DFT results

Crystal; Space group; System; Functional; Work function φ [eV]
(10-11)-oriented Al4Hf2C5 surface; R-3m; terminated by half a plane of Hf, with C beneath; r2SCAN; 4.1
(102)-oriented Bi2MnCa surface; P4/nmm; MnBi-terminated, with Ca beneath; r2SCAN+rVV10; 3.7